Simulation summary

* Ag3RbCs2Sb2 (space group R-3m): HSE06 calculated least direct gap 2.01 eV
* Bi8Se9 (space group R-3m): HSE06 calculated band gap 0.00 eV
* Co6ScCe2 (space group P-3m1), without spin polarization: PBE formation energy -0.26 eV/atom
* Rh5CaAs3 (space group Cmcm): r2SCAN+rVV10 formation energy -0.61 eV/atom
* KSn2Cl5 (space group I4/mcm): r2SCAN+rVV10 density 3.50 g/cm³, energy above competing phases -15 meV/atom, cohesive energy 3.32 eV/atom
* GdNiSi2 (space group Cmcm): r2SCAN density 6.90 g/cm³, energy above competing phases -33 meV/atom, cohesive energy 5.35 eV/atom, states at Fermi level 0.35 per eV per atom
* Ir13Ta3 (space group P4/mmm): PBE volume 15.0 Å³/atom
* Cr4Rb3F12 (space group R-3): r2SCAN+U formation energy -2.91 eV/atom